We ran HSE06 on an O monovacancy close to the am-SiO₂/beta-Ga₂O₃(2̄01) heterointerface (at a depth of 3.0 Å in amorphous SiO₂ from interface 1, 2-fold coordinated by Si) (remark: one site in one model; this method missed its lab check) and found that its isotropic part of the 29Si hyperfine tensor at the atom with the largest spin, charge state +1 is -461.0 MHz. When a regular Si atom (as a self-trapping site) near the interface of SiO2 on the polar faces of 4H-SiC (model 3) (2.6 Å deep in a-SiO₂ on Si-face 4H-SiC (0001), interface 1, 4 O neighbours) is calculated with HSE06 (remark: one site in one model; this method missed its lab check), the isotropic part of the 29Si hyperfine tensor at the atom with the largest spin, charge state -1 is -1186.1 MHz.